Calculated properties

In9Ru4Y11 (Cmmm, #65) by r2SCAN → ⟨V_Bader⟩(Y) 17.1 Å³, ⟨V_Bader⟩(Ru) 26.8 Å³, ⟨V_Bader⟩(In) 31.6 Å³